Calculated properties

Crystal  Space group  Functional  Elastic modulus C44 [GPa]  Isotropic Poisson ratio (VRH)  Polycrystalline longitudinal sound velocity [km/s]  vt (polycrystal) [km/s]  Debye characteristic temperature from elastic data [K]
NaLiGa2S4  I-4  PET-OMAD-S (machine-learned potential)  22.88  0.333  4.549  2.278  273.9